Calculated properties

- trinickel silicide [Pm-3m, No. 221], Y diffusion via vacancies, Ni-site species + V_Ni pair, chemical-potential range cut off by elemental precipitation or spontaneous vacancies, stability against other compounds not imposed: PBEsol on r2SCAN geometries (remark: the same calculation in r2SCAN missed its lab check; diffusion in real samples may be far faster) activation energy of diffusion with equilibrium vacancies, Ni-rich 2.30 eV, activation energy of diffusion with equilibrium vacancies, Si-rich 1.59 eV
- Ru2Al3 [I4/mmm], Mg migration by the vacancy mechanism, on Al's site, paired with a vacancy of Al, rich limits set by the pure elements or spontaneous vacancies, ignoring other compounds: RPBE on r2SCAN geometries (remark: the same calculation in r2SCAN missed its lab check; an upper bound; diffusion in real samples may be far faster) activation energy of diffusion with equilibrium vacancies, Ru-rich 2.63 eV, activation energy of diffusion with equilibrium vacancies, Al-rich 3.75 eV
- tantalum(III) nitride [P-62m, No. 189], Li diffusion via vacancies, Ta-site species + V_Ta pair, chemical-potential range cut off by elemental precipitation or spontaneous vacancies, stability against other compounds not imposed: RPBE on r2SCAN geometries (remark: the same calculation in r2SCAN missed its lab check; may not be converged with the cell's size; a structure wasn't relaxed in its final electronic state; diffusion in real samples may be far faster) activation energy of diffusion with equilibrium vacancies, Ta-rich 6.47 eV, activation energy of diffusion with equilibrium vacancies, N-rich 4.51 eV
- ZrB2 [P6/mmm], Au migration by the vacancy mechanism, on Zr's site, paired with a vacancy of Zr, rich limits set by the pure elements or spontaneous vacancies, ignoring other compounds: PBEsol on r2SCAN geometries (remark: the same calculation in r2SCAN missed its lab check; may not be converged with the cell's size; diffusion in real samples may be far faster) activation energy of diffusion with equilibrium vacancies, Zr-rich 10.04 eV, activation energy of diffusion with equilibrium vacancies, B-rich 6.80 eV
- cobalt disilicide [Fm-3m, No. 225], La diffusion via vacancies, Si-site species + V_Si pair, chemical-potential range cut off by elemental precipitation or spontaneous vacancies, stability against other compounds not imposed: RPBE on r2SCAN geometries (remark: the same calculation in r2SCAN missed its lab check; a structure wasn't relaxed in its final electronic state; an upper bound; diffusion in real samples may be far faster) activation energy of diffusion with equilibrium vacancies, Co-rich 0.94 eV, activation energy of diffusion with equilibrium vacancies, Si-rich 1.56 eV
- titanium(IV) carbide [Fm-3m, No. 225], Be diffusion via vacancies, Ti-site species + V_Ti pair, chemical-potential range cut off by elemental precipitation or spontaneous vacancies, stability against other compounds not imposed: PBEsol on r2SCAN geometries (remark: the same calculation in r2SCAN missed its lab check; a lower path may be missing; may be too low, as another hop didn't converge; diffusion in real samples may be far faster) activation energy of diffusion with equilibrium vacancies, Ti-rich 8.25 eV, activation energy of diffusion with equilibrium vacancies, C-rich 7.58 eV
- Mo3Al [Pm-3n], Mg migration by the vacancy mechanism, on Mo's site, paired with a vacancy of Mo, rich limits set by the pure elements or spontaneous vacancies, ignoring other compounds: PBEsol on r2SCAN geometries (remark: the same calculation in r2SCAN missed its lab check; an upper bound; diffusion in real samples may be far faster) activation energy of diffusion with equilibrium vacancies, Mo-rich 6.09 eV, activation energy of diffusion with equilibrium vacancies, Al-rich 5.77 eV
- OsAl [Pm-3m, No. 221], Ir diffusion via vacancies, Os-site species + V_Os pair, chemical-potential range cut off by elemental precipitation or spontaneous vacancies, stability against other compounds not imposed: PBEsol on r2SCAN geometries (remark: the same calculation in r2SCAN missed its lab check; an upper bound; diffusion in real samples may be far faster) activation energy of diffusion with equilibrium vacancies, Os-rich 4.41 eV, activation energy of diffusion with equilibrium vacancies, Al-rich 3.71 eV